Task: estimate the DFT (PBEsol) result for trigonal Co₃AgCuIn in P3m1.
Answer: formation energy 0.35 eV/atom